Calculations on the surface reaction RuCl₄(ads) + Al(ads) → RuCl₃(ads) + AlCl(ads) on Ru(0001) bearing 13.8 preadsorbed Al per nm² (1.02 nm² cell) with rev-vdW-DF2 (remark: the surface itself rearranges; the barrier may be too low, as DFT didn't follow the whole path) yield a breaking Ru-Cl bond distance at the TS of 2.76 angstrom, a r(Cl···Al) of the newly forming bond in the transition structure of 2.45 angstrom, a ν‡ (magnitude of the imaginary frequency, fixed slab) of 162 cm^-1 and a ZPE difference between transition state and initial state of -0.03 eV.

With rev-vdW-DF2, we obtain for the surface reaction RuCl* → Ru* + Cl* on the Al/Ru-terminated RuAl(110) surface a breaking Ru-Cl bond distance at the TS of 2.88 angstrom, a ν‡ (magnitude of the imaginary frequency, fixed slab) of 53 cm^-1, a total net Bader charge of the adsorbed species in the TS geometry of -1.12 e and a ZPE difference between transition state and initial state of -0.01 eV.